First-principles data

rev-vdW-DF2 run on Co interstitial inside the layer of free-standing monolayer 1T-PtSe2 (remark: such values missed their lab check) finished: (0/1-) thermodynamic transition level above the valence band edge = 1.15 eV, (0/1-) thermodynamic transition level below the conduction band edge = 0.15 eV, ε(0/-1) − E_vac = -4.71 eV
rev-vdW-DF2 run on Al(N(CH3)2)3Cl surface species on the Al-terminated (110) facet of Al3Ta (remark: this method missed its lab check) finished: formation energy w.r.t. Al(s) + CH4(g) + NH3(g) + HCl(g) + H2(g) = 0.68 eV
r2SCAN + one-dimensional multiphonon theory with HSE06 coupling run on quartz (silica) (space group P3221, No. 154), Sn dopant on a Si site complexed with a missing O atom, net magnetization 1 μB (q = +1), 0 μB (q = 0) (remark: one charge is never the lowest (negative U); one vibration describes it poorly; from an extrapolated curve; near or past the s-wave limit, so it only shows fast capture; such values missed their lab check badly, and real capture can be far faster) finished: σp(T = 300 K) for direct multiphonon capture of a hole at a defect of charge 0 = 3.8e-17 cm²
HSE06 hybrid DFT run on HfO2:Si (Pca2₁, Si on 6.25% of cation sites), mechanically free, single Hf30Si2O64 SQS, monodomain, long axis as 1, polarization as 3, sign of P taken from the fluorite reference (remark: not checked against measurements) finished: piezoelectric coefficient e33 = -2.40 C/m², piezoelectric coefficient e31 = -3.45 C/m², piezoelectric coefficient e32 = -1.67 C/m², piezoelectric coefficient e15 = -0.83 C/m², piezoelectric coefficient e24 = 0.46 C/m²
RPBE//r2SCAN+rVV10 run on Cl-terminated Si0.5Ge0.5(100)-(2×1) surface with one Cl per dimer atom, etch step (*Ge)(*Si)SiCl2 + Cl(g) → (*Si)SiCl3 + *Ge• (Cl• breaking the Si-Ge back bond, from the Si side; once the site has reacted with 1 Cl2), simulation cell with a 1.22 nm² cross-section parallel to the surface (remark: not checked against measurements; includes the strain of a crowded layer; its electronic state is in doubt; one random arrangement of the alloy; without the halogen atom's spin-orbit coupling) finished: E(product) − E(separated reactants) = -1.64 eV
DFT (PBEsol) run on Nb4/W(110), most stable configuration found, no reaction with the surface (remark: the same calculation in r2SCAN+rVV10 missed its lab check; the program warned about an electronic state) finished: per-atom atomisation energy of the adsorbed cluster into gas-phase atoms, leaving the clean slab = 7.59 eV
ωB97M-V//ωB97X-D3(BJ) run on the gas-phase dissociative electron attachment e⁻ + nPrNH2 → CH3CH2CH2NH⁻ + H, parent molecule: propylamine (remark: not checked against measurements) finished: thermochemical threshold at 0 K = 3.60 eV
HSE06 on r2SCAN geometries run on Si3N4, recoiling N atom, β-Si3N4 structure, off the threefold axes, bonded to 3 Si, 182-atom cell at 0 K, kicked about 3° off [11-20], 60° from pointing at a bonded neighbour, on a line that passes 1.4 Å from the N atom 2.5 Å ahead, one trajectory after a recoil of 24.8 eV (remark: not checked against measurements) finished: maximum potential energy along the trajectory relative to the perfect crystal = 20.49 eV
PBEsol ΔSCF on HSE06 geometries run on Si(001)/SiO2/Al2O3 stack, Al atom (bonded to 4 O at 1.69 to 1.81 Å; 1.0 Å into the amorphous SiO2 from the SiO2/Al2O3 interface nearest the channel's lower face) in a stack (remark: atoms' shifts narrowly missed their lab check; one small model of the interface; the frozen core made Al's shifts 12% off in test molecules; includes this model's interface dipole) finished: Al 2p binding energy shift relative to the average inside the amorphous Al2O3 = -0.74 eV, Al 2p XPS shift (initial-state part, referenced to the average peak position inside the amorphous Al2O3 film) = -0.75 eV, final-state screening component of the Al 2p XPS shift from the mean line in the bulk-like region of the amorphous Al2O3 = 0.01 eV
r2SCAN meta-GGA run on amorphous 10:1:1 indium-gallium-zinc oxide, 12 O atoms (those within 4 Å of the defect) at an O vacancy holding one H (charge -1; as H on metal; the missing O was bonded to 3 In; nearest metals In at 2.1 Å, In at 2.2 Å, In at 2.3 Å, In at 2.6 Å and In at 3.6 Å) (remark: not checked against measurements; a learned potential made the glass; it may ionize in a larger cell; metals trap two of the electrons, and in HSE06 such forms are almost never as stable as charge +1; without the cell's charged background, about 0.2 eV higher per unit of positive charge) finished: average initial-state O 1s BE shift vs. the same atoms in the defect-free cell = 0.05 eV
rev-vdW-DF2 run on tBuNH2 adsorbed on Ru(0001), with a full layer of H in fcc hollows, molecularly adsorbed at 0.99 per nm² (remark: not checked against measurements) finished: adsorption energy E_ads (negative = exothermic) = -0.50 eV
ωB97X-D3(BJ) run on gaseous PH2(SH)⁺, doublet, cation of: (sulfanyl)phosphine finished: q_Hirshfeld(P) = 0.42 e, Hirshfeld charge per terminal H on the central P atom = 0.10 e, total Hirshfeld charge of the mercapto group = 0.38 e, Hirshfeld spin density on P = 0.55, Hirshfeld spin population per terminal H on the central P = 0.05, Hirshfeld spin population on the sulfanyl ligand = 0.37